formula	case	method	remark	net magnetic moment (spin only) in charge state 0 [Bohr magnetons]	shortest bond length of the Si atom, to Si, charge state 0 [Å]	intrinsic atomic orbital (IAO) partial charge of Si in charge state 0 [e]
Si on C's site near the interface of SiO2 on the polar faces of 4H-SiC	1.1 Å into the 4H-SiC from interface 1, the Si face, (0001), of 4H-SiC against SiO2, at a site bonded to 4 Si	HSE06	one site in one model	0.00	2.169	-0.32